* CaNiCu$_{2}$ (R3m): GGA-PBEsol wavenumber of the lowest-lying optical phonon at the Brillouin zone centre (negative if imaginary) 91.48 1/cm
* InGa$_{2}$N$_{2}$As (Imm2): r²SCAN cell length a 3.487 Å, b-axis length 3.629 Å, c lattice constant 15.14 Å, theoretical density 6.193 g/cm3, average nearest-neighbour interatomic distance 2.103 Å, shortest As nearest-neighbour distance 2.364 Å